{"compound": "Hf₂Mo₃Si", "space_group": "P6₃/mmc", "system": "Zr(Hf), Zr doping level: 8.33%", "method": "r²SCAN", "cell parameter a [angstrom]": 5.260, "unit-cell parameter c [angstrom]": 8.606, "doped-site bond distance d_avg, averaged over the 16 nearest neighbours [angstrom]": 3.122, "volume change per atom [%]": 0.122}